Calculated properties

At the optB88-vdW//rev-vdW-DF2 level, the reaction 2 Mo2N(s) + N2H4(g) → 4 MoN(s) + 2 H2(g) (remark: not checked against measurements) shows a reaction energy (electronic) of -2.67 eV, a free energy change of the reaction at 200 °C, 1 bar of each gas of -3.35 eV, a free energy change of the reaction at 300 °C, 1 bar of each gas of -3.40 eV and a free energy change of the reaction at 400 °C, 1 bar of each gas of -3.44 eV. At the r²SCAN on HSE06 geometries level, a boron–silicon defect pair (B<sub>C</sub>–Si<sub>C</sub>) in 4H-SiC (4H polytype, charge 0, spin 1/2, on the quasi-cubic site of C and the quasi-cubic site of C, about C1 symmetry, nucleus: Si with 3 C at 1.88 to 1.89 Å and 1 B at 1.98 Å, 1.98 Å from the atom with the most spin) (remark: the isotropic part lacks core polarization) shows an A<sub>iso</sub>(²⁹Si) of -75.8 MHz and a b(²⁹Si) (A∥ = a + 2b) of -15.0 MHz.